Calculated properties

Compound & Symmetry & Method & Bulk modulus B0 [GPa] \\
\hline
Cd2Hg3Zn3S8 & P3m1 & PET-MAD-S 1.6 (machine-learned potential) & 62 \\
MnFe3Au2C2 & Pm & DFT (PBEsol) & 209 \\
Ca3Se2Te & P-3m1 & hybrid DFT (HSE06) & 47 \\
Zn2GeSiN4 & I-4 & GAM & 167 \\
ScAgZnAl & F-43m & DFT-LDA & 111 \\
CaInSnH & P3m1 & HISS & 41 \\
Zr2CoNi & P21/m & MACE-MPA-0 (machine-learned potential) & 130 \\
LaY3GePTe2 & Pm & PET-OMat-S (machine-learned potential) & 63 \\